Relaxed structures from a DFT study of interstitial H near the interface of HfO2 on GaAs(110)

They can include metastable forms and reference structures, such as a clean host or a free molecule. Learned potentials proposed many of the starting structures, and made any amorphous part.

A periodic cell (As48Ga48H5Hf39O78, charge -1), relaxed in r2SCAN:
218
Lattice="11.3358 0 0 0 12.0234 0 -0.0142 0.5917 27.5038" pbc="T T T"
As 7.375 0.456 0.097
Ga 8.954 2.584 0.246
As 1.244 0.109 0.324
As 6.925 4.37 0.268
Ga 2.839 2.045 0.47
As 1.347 4.05 0.46
Ga 8.717 10.472 0.489
Ga 8.462 6.213 0.597
Ga 2.679 10.161 0.588
As 1.328 8.068 0.715
As 7.359 8.417 0.661
Ga 2.691 6.011 0.803
Ga 5.989 0.282 2.168
As 4.344 2.141 2.427
Ga 5.704 4.198 2.384
As 4.375 10.32 2.36
Ga 0.09 0.217 2.491
As 9.947 2.159 2.544
Ga 0.036 4.096 2.542
As 9.953 6.131 2.538
As 4.378 6.248 2.522
Ga 5.732 8.298 2.507
As 10.007 10.251 2.565
Ga 11.272 8.18 2.7
As 7.125 0.191 4.394
As 7.115 4.155 4.432
Ga 2.945 10.258 4.408
As 1.514 0.214 4.487
Ga 2.972 2.185 4.46
Ga 8.571 2.167 4.508
As 1.548 4.205 4.459
Ga 2.924 6.232 4.511
Ga 8.506 6.166 4.5
As 7.145 8.218 4.506
Ga 8.545 10.241 4.514
As 1.512 8.235 4.552
Ga 5.729 0.179 6.395
Ga 0.081 4.203 6.426
Ga 0.068 0.203 6.487
As 4.322 2.182 6.496
As 9.988 2.206 6.493
Ga 5.725 4.189 6.45
As 4.333 6.209 6.519
As 9.974 6.198 6.468
Ga 0.058 8.212 6.527
Ga 5.734 8.22 6.496
As 4.304 10.208 6.455
As 9.987 10.219 6.507
As 1.502 4.205 8.415
As 7.152 12.197 8.397
As 1.454 0.188 8.521
Ga 2.883 2.178 8.481
Ga 8.553 2.196 8.456
As 7.126 4.192 8.468
Ga 2.909 6.208 8.518
Ga 8.551 6.196 8.466
As 1.478 8.193 8.523
As 7.145 8.215 8.496
Ga 2.873 10.216 8.458
Ga 8.584 10.204 8.514
As 10.011 2.211 10.419
Ga 0.096 4.208 10.389
Ga 5.658 4.189 10.446
Ga 5.704 12.196 10.358
As 4.271 2.163 10.496
As 9.96 6.178 10.467
Ga 0.079 8.148 10.536
Ga 5.685 8.238 10.468
As 4.234 10.218 10.482
As 10.026 10.168 10.526
As 4.292 6.219 10.551
Ga 0.055 12.211 10.562
As 7.294 12.189 12.235
Ga 8.511 2.282 12.31
As 1.551 4.175 12.35
As 7.05 4.2 12.445
Ga 8.411 6.217 12.37
As 7.052 8.234 12.474
Ga 8.59 10.127 12.504
Ga 2.758 10.196 12.491
Ga 2.931 2.134 12.586
As 1.469 8.109 12.581
As 1.399 12.224 12.649
Ga 2.995 6.151 12.676
Ga 5.662 12.1 13.933
As 10.052 2.332 14.242
Ga 0.009 4.5 14.158
As 9.681 6.229 14.426
Ga 11.181 8.191 14.419
As 4.159 10.216 14.411
Ga 5.697 4.167 14.511
Ga 5.674 8.252 14.525
As 4.346 2.069 14.573
Ga 11.143 12.201 14.611
As 9.8 10.181 14.68
As 4.324 6.189 14.775
H 9.028 2.366 15.359
O 1.191 5.077 15.416
O 6.468 11.669 15.589
H 6.612 8.495 15.749
O 7.019 4.126 15.934
O 0.391 8.03 16.326
O 0.069 0.684 16.496
Hf 4.343 11.917 16.612
Hf 8.318 5.611 16.745
Hf 1.53 6.265 16.844
O 8.652 7.854 17.216
O 9.038 3.81 17.313
Hf 10.216 9.046 17.343
O 6.511 6.287 17.425
Hf 7.213 11.608 17.374
O 3.048 1.178 17.451
O 5.814 1.183 17.458
O 2.693 10.736 17.467
O 8.495 1.303 17.632
Hf 10.363 2.312 17.6
Hf 6.881 2.856 17.577
O 3.197 7.493 17.626
O 2.849 4.929 17.723
O 5.048 3.78 17.808
O 5.336 10.506 17.774
O 8.954 10.642 17.768
O 0.171 5.536 18.023
Hf 4.607 5.947 17.986
Hf 1.27 12.178 18.046
O 1.052 2.465 18.169
Hf 3.166 3.019 18.361
Hf 3.67 9.293 18.48
O 0.001 10.413 18.708
O 8.674 5.922 18.767
Hf 7.388 7.552 18.94
O 10.784 0.927 19.09
O 10.594 7.922 19.071
O 5.253 7.773 19.208
O 7.239 11.77 19.465
O 7.093 3.19 19.603
O 10.408 3.47 19.639
Hf 9.327 11.65 19.575
Hf 10.516 5.916 19.653
O 7.687 9.275 19.847
O 2.104 9.067 19.862
O 1.9 0.669 19.963
O 4.292 2.134 20.003
O 2.214 3.747 20.039
O 4.9 5.236 19.952
O 4.154 10.378 20.209
Hf 0.689 2.404 20.421
Hf 0.122 9.123 20.409
Hf 6.25 10.459 20.617
Hf 8.74 3.387 20.824
O 7.218 6.84 20.844
O 8.916 1.218 20.881
Hf 5.472 3.459 20.921
O 0.623 6.372 21.055
O 10.096 10.591 21.112
Hf 3.462 0.558 21.209
O 9.381 5.267 21.235
Hf 5.223 6.788 21.273
O 3.243 7.052 21.42
Hf 2.218 5.155 21.561
O 5.408 12.11 21.563
O 9.995 8.006 21.71
Hf 3.073 9.141 21.744
O 5.247 8.826 21.852
O 7.169 4.344 22.027
O 0.145 1.252 22.05
O 0.843 3.68 22.103
O 4.052 4.274 22.216
O 1.1 8.868 22.247
O 7.474 10.796 22.315
O 2.856 1.856 22.547
O 3.007 11.049 22.547
Hf 8.154 6.249 22.607
O 5.827 2.338 22.675
O 9.273 2.925 22.7
Hf 9.633 0.838 22.789
Hf 9.154 9.544 22.761
Hf 0.128 7.184 23.12
O 5.75 6.54 23.186
O 1.767 5.857 23.405
O 7.708 8.236 23.36
Hf 6.196 12.243 23.373
Hf 0.883 2.389 23.736
O 9.92 6.014 23.693
Hf 7.589 3.188 23.835
O 9.977 11.113 23.798
O 7.86 1.107 23.898
Hf 4.147 2.968 23.903
Hf 5.763 8.631 23.895
O 3.496 8.819 23.937
O 10.241 8.587 24.197
O 5.493 10.586 24.285
O 7.607 5.308 24.45
O 4.524 0.914 24.456
O 10.658 1.407 24.552
Hf 3.339 11.335 24.553
O 1.682 12.452 24.649
O 2.388 3.165 24.819
O 4.073 4.902 24.815
O 0.182 4.184 24.918
O 5.916 3.218 25.158
O 0.871 7.263 25.189
O 8.817 3.267 25.327
Hf 2.043 5.191 25.303
Hf 5.791 5.73 25.329
O 0.977 9.889 25.295
Hf 11.266 11.644 25.386
Hf 9.786 4.909 25.523
O 5.673 7.651 25.583
Hf 2.532 8.512 25.682
H 6.01 2.733 26.001
Hf 10.709 8.537 26.11
O 3.417 10.292 26.315
O 3.151 6.72 26.378
O 9.665 6.84 26.562
O 10.025 10.421 26.611
H 3.867 2.603 26.802
H 6.418 9.014 26.988

A periodic cell (As48Ga48H5Hf39O78, net moment 1 μB), relaxed in r2SCAN:
218
Lattice="11.3358 0 0 0 12.0234 0 -0.0142 0.5917 27.5038" pbc="T T T"
Ga 8.222 2.275 0.123
As 1.164 0.036 0.265
As 6.895 4.371 0.281
As 1.099 4.176 0.382
Ga 8.7 10.359 0.472
Ga 8.473 6.182 0.608
As 7.302 8.332 0.644
Ga 2.647 10.152 0.57
As 1.264 8.102 0.713
Ga 2.566 6.045 0.803
Ga 2.134 2.106 1.22
Ga 5.844 0.183 2.175
As 9.79 2.189 2.213
Ga 11.328 0.239 2.414
As 4.315 2.15 2.378
Ga 5.664 4.207 2.41
As 4.286 10.258 2.372
Ga 11.216 4.147 2.505
As 4.275 6.206 2.497
Ga 5.659 8.245 2.494
As 9.878 6.195 2.579
As 9.928 10.258 2.568
Ga 11.232 8.219 2.703
As 7.046 0.178 4.349
Ga 8.483 2.162 4.315
As 1.419 0.216 4.431
Ga 2.916 2.166 4.425
As 1.442 4.159 4.404
As 7.059 4.164 4.432
Ga 2.848 10.245 4.413
Ga 2.83 6.19 4.498
Ga 8.429 6.185 4.531
As 7.049 8.208 4.503
Ga 8.457 10.221 4.507
As 1.449 8.214 4.556
As 9.911 2.183 6.341
Ga 5.666 0.182 6.379
Ga 0.01 4.179 6.399
As 4.232 10.217 6.44
Ga 0.004 0.188 6.456
As 4.253 2.176 6.478
Ga 5.663 4.175 6.455
As 4.257 6.187 6.493
As 9.921 6.188 6.47
Ga -0.001 8.202 6.533
Ga 5.641 8.213 6.493
As 9.92 10.203 6.485
Ga 8.502 2.185 8.358
As 1.44 4.19 8.387
As 7.102 12.187 8.366
As 1.391 0.185 8.495
Ga 2.829 2.168 8.477
As 7.079 4.182 8.454
Ga 2.848 6.192 8.504
Ga 8.497 6.19 8.468
As 1.432 8.188 8.515
As 7.081 8.205 8.478
Ga 2.817 10.218 8.456
Ga 8.528 10.19 8.504
As 9.962 2.203 10.338
Ga 5.665 12.191 10.345
Ga 0.05 4.198 10.374
Ga 5.621 4.177 10.446
As 4.229 2.155 10.487
As 4.252 6.206 10.525
As 9.921 6.174 10.459
Ga 0.042 8.144 10.536
Ga 5.638 8.234 10.464
As 4.191 10.218 10.472
As 9.984 10.161 10.513
Ga 0.009 12.209 10.55
As 7.269 12.182 12.21
Ga 8.486 2.274 12.257
As 1.514 4.167 12.336
As 7.022 4.191 12.443
Ga 8.378 6.212 12.367
As 7.017 8.228 12.466
Ga 8.563 10.12 12.504
Ga 2.733 10.209 12.499
Ga 2.904 2.13 12.59
As 1.453 8.113 12.57
As 1.36 12.23 12.643
Ga 2.965 6.139 12.653
Ga 5.667 12.102 13.937
As 10.007 2.324 14.208
Ga 11.316 4.481 14.156
As 9.671 6.234 14.411
Ga 11.18 8.187 14.418
As 4.151 10.227 14.416
Ga 5.692 4.158 14.532
Ga 5.642 8.243 14.519
As 4.337 2.064 14.576
Ga 11.125 12.218 14.632
As 9.792 10.184 14.684
As 4.29 6.179 14.757
H 8.953 2.382 15.292
O 1.153 5.027 15.438
O 6.496 11.678 15.592
H 6.589 8.47 15.739
O 7.034 4.124 15.954
O 0.417 8.006 16.312
O 0.097 0.718 16.515
Hf 4.385 11.925 16.62
Hf 8.343 5.612 16.736
Hf 1.581 6.242 16.821
O 8.677 7.888 17.216
O 9.083 3.817 17.306
Hf 10.258 9.059 17.328
O 6.545 6.298 17.434
Hf 7.253 11.611 17.376
O 3.101 1.185 17.477
O 5.875 1.195 17.466
O 2.75 10.748 17.481
Hf 10.411 2.33 17.646
Hf 6.945 2.865 17.616
O 3.254 7.485 17.634
O 8.551 1.308 17.688
O 2.908 4.912 17.707
O 5.395 10.509 17.776
O 8.997 10.653 17.812
O 5.113 3.78 17.856
Hf 4.654 5.94 18.015
O 0.257 5.53 18.056
Hf 1.313 12.188 18.06
O 1.101 2.464 18.205
Hf 3.228 3.018 18.383
Hf 3.724 9.291 18.474
O 8.735 5.946 18.748
O 0.089 10.417 18.67
Hf 7.442 7.567 18.934
O 10.831 0.933 19.134
O 10.652 7.935 19.051
O 5.3 7.761 19.237
O 7.268 11.79 19.485
Hf 10.567 5.932 19.646
Hf 9.342 11.693 19.598
O 7.181 3.22 19.655
O 10.443 3.461 19.68
O 2.172 9.06 19.859
O 7.721 9.273 19.887
O 1.952 0.669 19.988
O 4.365 2.135 20.041
O 4.937 5.227 19.982
O 2.277 3.743 20.054
O 4.219 10.361 20.217
Hf 0.743 2.406 20.445
Hf 0.184 9.151 20.369
Hf 6.295 10.473 20.638
O 7.274 6.815 20.834
Hf 8.8 3.39 20.931
O 8.953 1.247 20.972
Hf 5.555 3.445 20.96
O 0.693 6.37 21.048
O 10.151 10.594 21.079
Hf 3.513 0.579 21.242
O 9.434 5.278 21.237
Hf 5.283 6.789 21.267
O 3.309 7.057 21.455
Hf 2.288 5.154 21.562
O 5.444 12.094 21.611
O 10.063 8.019 21.677
Hf 3.141 9.152 21.737
O 5.308 8.818 21.882
O 0.194 1.27 22.092
O 0.93 3.679 22.13
O 7.243 4.33 22.122
O 4.133 4.271 22.243
O 1.157 8.907 22.229
O 7.546 10.836 22.331
O 2.917 1.862 22.587
Hf 8.207 6.248 22.589
O 3.07 11.048 22.563
O 5.96 2.304 22.699
Hf 9.208 9.56 22.726
Hf 9.694 0.889 22.86
O 9.346 2.982 22.853
Hf 0.223 7.233 23.064
O 5.895 6.49 23.185
O 7.761 8.252 23.345
O 1.813 5.876 23.392
Hf 6.285 12.256 23.402
O 10.024 6.029 23.631
Hf 0.991 2.392 23.769
O 10.033 11.127 23.785
Hf 4.252 3.029 23.944
Hf 5.822 8.635 23.918
O 3.546 8.82 23.947
O 7.935 1.127 24.048
Hf 7.63 3.174 24.012
O 10.274 8.588 24.165
O 5.565 10.587 24.31
O 4.609 0.931 24.465
O 7.842 5.311 24.493
O 10.739 1.432 24.609
Hf 3.433 11.355 24.552
O 1.74 12.417 24.664
O 4.033 5.026 24.793
O 2.485 3.162 24.903
O 0.227 4.182 24.877
O 5.944 3.51 25.012
Hf 5.847 5.669 25.199
O 0.89 7.259 25.166
Hf 2.058 5.225 25.292
O 0.973 9.853 25.315
Hf 9.869 5.068 25.399
Hf 11.31 11.639 25.378
O 5.685 7.604 25.566
Hf 2.559 8.52 25.669
O 8.849 3.367 25.798
Hf 10.729 8.557 26.075
O 3.422 10.299 26.319
O 3.105 6.747 26.441
O 9.711 6.797 26.557
O 9.995 10.404 26.579
H 4.678 2.11 26.74
H 3.955 2.291 26.783
H 6.38 8.927 26.957
As 7.058 0.702 27.49

A periodic cell (As48Ga48H5Hf39O78, charge -1), relaxed in r2SCAN:
218
Lattice="11.3358 0 0 0 12.0234 0 -0.0142 0.5917 27.5038" pbc="T T T"
As 7.113 0.083 0.015
Ga 8.34 2.196 0.135
As 1.285 0.036 0.314
Ga 2.881 1.944 0.402
As 1.487 3.978 0.411
As 7.108 4.295 0.394
Ga 3.238 5.619 0.547
Ga 8.736 10.352 0.522
Ga 2.627 10.04 0.575
Ga 8.628 6.132 0.697
As 1.448 7.876 0.693
As 7.425 8.269 0.673
Ga 5.9 0.156 2.205
As 9.949 2.159 2.207
As 4.359 10.207 2.337
Ga 0.098 0.192 2.42
As 4.381 2.103 2.39
Ga 0.12 4.085 2.422
Ga 5.803 4.139 2.468
As 4.457 6.179 2.541
Ga 5.784 8.231 2.509
As 10.086 6.129 2.6
Ga 0.061 8.189 2.616
As 10.045 10.214 2.565
As 7.166 0.143 4.345
Ga 8.62 2.126 4.303
As 1.525 0.182 4.434
Ga 3.011 2.134 4.423
As 1.555 4.126 4.41
Ga 2.963 10.211 4.393
As 7.191 4.111 4.473
Ga 8.568 6.133 4.51
Ga 2.923 6.169 4.465
As 1.546 8.195 4.535
As 7.189 8.174 4.504
Ga 8.586 10.192 4.509
As 10.013 2.156 6.348
Ga 5.774 0.157 6.367
Ga 0.106 4.157 6.389
As 4.336 10.191 6.429
Ga 0.107 0.167 6.453
As 4.35 2.147 6.469
Ga 5.756 4.152 6.461
As 4.347 6.165 6.476
As 10.016 6.164 6.478
Ga 0.097 8.177 6.514
Ga 5.747 8.184 6.475
As 10.024 10.183 6.496
Ga 8.582 2.169 8.355
As 1.524 4.174 8.384
Ga 2.906 10.198 8.44
As 7.182 12.172 8.371
Ga 2.912 2.151 8.462
As 7.155 4.167 8.466
Ga 2.934 6.179 8.49
Ga 8.576 6.174 8.466
As 1.512 8.171 8.51
As 7.16 8.189 8.476
Ga 8.61 10.174 8.499
As 1.479 12.188 8.496
As 10.031 2.195 10.34
Ga 5.729 12.184 10.341
Ga 0.12 4.192 10.367
Ga 5.681 4.17 10.448
As 4.29 2.147 10.482
As 4.31 6.201 10.529
As 9.986 6.165 10.462
Ga 0.11 8.136 10.531
Ga 5.701 8.225 10.453
As 4.254 10.209 10.471
As 10.049 10.152 10.513
Ga 0.076 12.198 10.543
As 7.316 12.186 12.215
Ga 8.541 2.276 12.253
As 1.562 4.172 12.339
As 7.072 4.187 12.443
Ga 8.427 6.21 12.362
As 7.069 8.229 12.454
Ga 8.608 10.125 12.494
Ga 2.779 10.204 12.495
Ga 2.94 2.126 12.575
As 1.488 8.113 12.584
As 1.4 12.225 12.648
Ga 3.011 6.147 12.663
Ga 5.7 12.106 13.937
As 10.053 2.349 14.207
Ga 0.02 4.514 14.153
As 9.685 6.24 14.423
Ga 11.187 8.202 14.427
As 4.191 10.228 14.41
Ga 5.714 4.162 14.519
Ga 5.688 8.248 14.507
As 4.364 2.065 14.556
Ga 11.135 12.23 14.633
As 9.806 10.197 14.679
As 4.341 6.186 14.756
H 9.002 2.406 15.298
O 1.194 5.11 15.411
O 6.513 11.706 15.59
H 6.64 8.485 15.719
O 7.014 4.128 15.957
O 0.379 8.042 16.33
O 0.044 0.723 16.52
Hf 4.337 11.956 16.617
Hf 8.305 5.636 16.744
Hf 1.511 6.278 16.863
O 8.631 7.912 17.213
O 9.037 3.84 17.319
Hf 10.211 9.088 17.347
O 6.497 6.311 17.419
Hf 7.202 11.629 17.395
O 3.036 1.213 17.458
O 5.812 1.211 17.466
O 2.702 10.773 17.464
Hf 6.885 2.885 17.63
O 3.187 7.507 17.617
O 8.481 1.336 17.692
Hf 10.347 2.345 17.66
O 2.839 4.941 17.731
O 5.044 3.797 17.826
O 5.338 10.53 17.75
O 8.952 10.685 17.828
O 0.149 5.535 18.031
Hf 4.6 5.96 17.997
Hf 1.253 12.194 18.065
O 1.031 2.479 18.204
Hf 3.166 3.036 18.388
Hf 3.669 9.315 18.471
O 8.661 5.971 18.746
O 0.055 10.424 18.665
Hf 7.375 7.597 18.928
O 10.757 0.944 19.141
O 10.587 7.95 19.058
O 5.238 7.792 19.192
O 7.194 11.819 19.497
Hf 9.262 11.721 19.639
O 7.112 3.246 19.663
O 10.368 3.483 19.695
Hf 10.484 5.932 19.654
O 2.12 9.085 19.855
O 7.652 9.308 19.874
O 1.884 0.686 19.985
O 4.301 2.157 20.03
O 2.198 3.755 20.047
O 4.881 5.244 19.963
O 4.165 10.406 20.2
Hf 0.668 2.416 20.449
Hf 0.126 9.165 20.381
Hf 6.236 10.495 20.669
O 7.203 6.845 20.816
O 8.876 1.275 20.991
Hf 8.722 3.424 20.96
Hf 5.476 3.472 20.977
O 0.61 6.401 21.02
O 10.104 10.62 21.088
Hf 3.452 0.595 21.235
O 9.329 5.317 21.242
Hf 5.211 6.821 21.251
O 3.233 7.074 21.416
Hf 2.216 5.184 21.536
O 5.385 12.125 21.626
O 10.014 8.083 21.682
Hf 3.088 9.173 21.737
O 5.248 8.851 21.855
O 0.09 1.294 22.094
O 0.837 3.705 22.109
O 7.146 4.349 22.133
O 4.034 4.275 22.217
O 1.104 8.913 22.236
O 7.526 10.903 22.325
O 2.839 1.865 22.576
Hf 8.046 6.272 22.626
O 3.001 11.068 22.554
O 5.869 2.338 22.729
Hf 9.153 9.592 22.756
Hf 9.588 0.916 22.896
O 9.245 3.011 22.883
O 5.811 6.537 23.134
Hf 0.118 7.256 23.061
O 1.702 5.901 23.342
O 7.684 8.293 23.328
Hf 6.214 12.266 23.425
O 9.883 6.077 23.619
Hf 0.881 2.425 23.745
O 9.981 11.162 23.816
Hf 5.732 8.571 23.933
O 3.501 8.808 23.907
Hf 4.169 3.051 23.959
Hf 7.508 3.217 24.048
O 7.847 1.157 24.078
O 10.182 8.613 24.21
O 5.503 10.573 24.265
O 4.549 0.952 24.496
Hf 3.369 11.397 24.544
O 10.658 1.464 24.633
O 7.701 5.327 24.552
O 3.947 5.012 24.726
O 1.669 12.454 24.655
O 2.36 3.204 24.834
O 0.107 4.247 24.89
O 5.84 3.483 25.1
O 0.808 7.291 25.121
Hf 1.974 5.255 25.234
O 0.902 9.896 25.296
Hf 9.727 5.1 25.372
Hf 11.263 11.688 25.409
Hf 5.665 5.588 25.548
O 5.721 7.569 25.605
Hf 2.474 8.576 25.626
O 8.788 3.347 25.78
Hf 10.723 8.576 26.11
O 3.06 6.801 26.22
O 3.393 10.322 26.274
O 9.769 6.767 26.59
O 10.016 10.441 26.629
H 3.913 2.461 26.751
H 6.529 8.791 26.967
H 4.609 5.373 27.261

A periodic cell (As48Ga48H5Hf39O78, charge +1), relaxed in r2SCAN:
218
Lattice="11.3358 0 0 0 12.0234 0 -0.0142 0.5917 27.5038" pbc="T T T"
Ga 8.222 2.261 0.095
As 1.223 0.045 0.33
As 6.895 4.355 0.274
As 1.245 4.1 0.447
Ga 8.705 10.349 0.467
Ga 8.502 6.146 0.609
As 7.337 8.303 0.634
Ga 2.691 10.115 0.587
As 1.283 8.076 0.72
Ga 2.635 6.045 0.814
Ga 2.479 2.063 0.862
Ga 5.869 0.138 2.186
As 9.802 2.171 2.207
As 4.329 2.112 2.432
Ga 5.676 4.204 2.407
As 4.316 10.225 2.387
Ga 11.312 0.211 2.456
Ga 11.252 4.103 2.526
As 4.314 6.209 2.517
Ga 5.715 8.229 2.503
As 9.92 6.154 2.567
As 9.943 10.228 2.557
Ga 11.26 8.192 2.71
Ga 8.506 2.149 4.322
As 1.427 0.2 4.445
As 7.068 0.166 4.353
As 7.069 4.138 4.426
As 1.457 4.155 4.428
Ga 2.867 10.228 4.422
Ga 2.899 2.157 4.479
Ga 2.855 6.187 4.51
Ga 8.458 6.153 4.523
As 7.094 8.191 4.508
Ga 8.486 10.214 4.517
As 1.462 8.202 4.566
As 9.921 2.175 6.349
Ga 5.682 0.163 6.385
Ga 0.018 4.169 6.423
As 4.247 10.202 6.443
Ga 0.01 0.183 6.476
As 4.273 2.162 6.485
Ga 5.677 4.168 6.459
As 4.275 6.178 6.5
As 9.929 6.173 6.473
Ga 0.007 8.187 6.543
Ga 5.665 8.2 6.494
As 9.937 10.195 6.493
Ga 8.508 2.176 8.369
As 1.454 4.182 8.396
As 7.111 12.178 8.371
Ga 2.835 2.158 8.486
As 7.086 4.173 8.457
Ga 2.86 6.186 8.515
Ga 8.504 6.181 8.474
As 1.44 8.177 8.519
As 7.091 8.197 8.482
Ga 2.827 10.205 8.462
Ga 8.538 10.182 8.512
As 1.404 12.197 8.5
As 9.971 2.196 10.341
Ga 5.67 12.183 10.349
Ga 0.057 4.192 10.381
Ga 5.625 4.171 10.45
As 4.238 2.148 10.489
As 4.259 6.201 10.532
As 9.928 6.167 10.46
Ga 0.048 8.137 10.541
Ga 5.644 8.229 10.468
As 4.198 10.211 10.476
As 9.992 10.154 10.516
Ga 0.014 12.202 10.555
As 7.274 12.178 12.21
Ga 8.49 2.27 12.259
As 1.52 4.162 12.339
As 7.028 4.187 12.441
Ga 8.381 6.208 12.366
As 7.022 8.224 12.466
Ga 8.565 10.116 12.505
Ga 2.736 10.204 12.503
Ga 2.906 2.125 12.591
As 1.456 8.108 12.572
As 1.365 12.225 12.643
Ga 2.966 6.136 12.662
Ga 5.668 12.098 13.934
As 10.011 2.324 14.208
Ga 11.317 4.481 14.155
As 9.673 6.233 14.409
Ga 11.178 8.188 14.415
As 4.154 10.224 14.417
Ga 5.693 4.156 14.526
Ga 5.648 8.244 14.521
As 4.34 2.062 14.573
Ga 11.125 12.217 14.627
As 9.792 10.184 14.682
As 4.299 6.179 14.761
H 8.956 2.378 15.292
O 1.157 5.034 15.432
O 6.494 11.678 15.591
H 6.596 8.474 15.739
O 7.031 4.126 15.951
O 0.415 8.011 16.31
O 0.092 0.72 16.513
Hf 4.383 11.931 16.616
Hf 8.339 5.613 16.728
Hf 1.577 6.25 16.814
O 8.675 7.894 17.209
O 9.08 3.82 17.304
Hf 10.254 9.065 17.321
O 6.543 6.304 17.429
Hf 7.249 11.614 17.374
O 3.098 1.191 17.474
O 5.872 1.197 17.464
O 2.744 10.754 17.477
Hf 10.407 2.332 17.636
Hf 6.942 2.867 17.609
O 3.25 7.493 17.628
O 8.549 1.31 17.687
O 2.904 4.917 17.701
O 5.391 10.515 17.781
O 8.992 10.655 17.812
O 5.111 3.783 17.859
O 0.255 5.535 18.049
Hf 4.649 5.948 17.999
Hf 1.31 12.196 18.056
O 1.097 2.469 18.202
Hf 3.222 3.025 18.375
Hf 3.717 9.3 18.468
O 8.731 5.953 18.74
O 0.079 10.427 18.674
Hf 7.44 7.575 18.92
O 10.827 0.944 19.134
O 10.645 7.941 19.05
O 5.294 7.769 19.233
O 7.269 11.8 19.487
Hf 10.561 5.934 19.635
Hf 9.343 11.697 19.59
O 7.18 3.223 19.65
O 10.441 3.471 19.68
O 2.165 9.066 19.858
O 7.711 9.277 19.887
O 1.943 0.674 19.989
O 4.355 2.139 20.042
O 2.267 3.75 20.049
O 4.924 5.235 19.977
O 4.208 10.376 20.215
Hf 0.737 2.411 20.439
Hf 0.175 9.16 20.363
Hf 6.289 10.483 20.628
O 7.267 6.821 20.823
Hf 8.797 3.393 20.923
Hf 5.549 3.457 20.94
O 8.953 1.255 20.975
O 0.681 6.378 21.048
O 10.142 10.602 21.083
Hf 3.507 0.581 21.234
O 9.425 5.283 21.228
Hf 5.275 6.806 21.246
Hf 2.282 5.162 21.547
O 3.301 7.066 21.454
O 5.439 12.099 21.613
O 10.052 8.028 21.681
Hf 3.132 9.162 21.73
O 5.298 8.831 21.879
O 0.191 1.279 22.098
O 0.933 3.685 22.136
O 7.233 4.332 22.113
O 4.122 4.27 22.232
O 1.148 8.917 22.231
O 7.542 10.841 22.337
O 2.91 1.859 22.595
Hf 8.198 6.256 22.568
O 3.062 11.055 22.564
O 5.951 2.31 22.698
Hf 9.203 9.569 22.726
Hf 9.69 0.902 22.858
O 9.34 2.992 22.857
Hf 0.216 7.241 23.053
O 5.887 6.499 23.172
O 7.757 8.258 23.342
O 1.805 5.888 23.383
Hf 6.28 12.259 23.4
O 10.016 6.036 23.614
Hf 0.993 2.395 23.766
O 10.051 11.136 23.788
Hf 4.244 3.034 23.921
Hf 5.822 8.644 23.905
O 3.538 8.834 23.948
O 7.93 1.13 24.046
Hf 7.605 3.173 23.991
O 10.262 8.592 24.177
O 5.559 10.593 24.312
O 4.602 0.938 24.479
O 7.829 5.311 24.476
Hf 3.436 11.352 24.547
O 10.742 1.441 24.618
O 1.741 12.416 24.685
O 4.022 5.035 24.767
O 2.484 3.164 24.917
O 0.224 4.2 24.9
O 5.927 3.517 25.012
Hf 5.837 5.68 25.169
O 0.89 7.258 25.172
Hf 2.058 5.238 25.27
O 0.972 9.851 25.331
Hf 9.84 5.065 25.363
Hf 11.305 11.645 25.369
O 5.674 7.61 25.556
Hf 2.563 8.522 25.665
O 8.83 3.361 25.787
Hf 10.738 8.552 26.075
O 3.424 10.299 26.324
O 3.104 6.741 26.437
H 3.969 2.091 26.608
O 9.749 6.755 26.563
O 10.023 10.419 26.595
H 4.555 2.445 26.913
H 6.41 8.873 26.951
As 7.056 0.688 27.488
